{"compound": "aqueous [VO2Cl(H2O)3]", "system": "distorted octahedral, singlet", "method": "B3LYP-D4/C-PCM with no outer waters", "V-Cl distance [Å]": 2.320, "V–O_oxo distance [Å]": 1.610, "shortest V–O(water) distance [Å]": 2.108, "largest V–Ow bond distance [Å]": 2.329}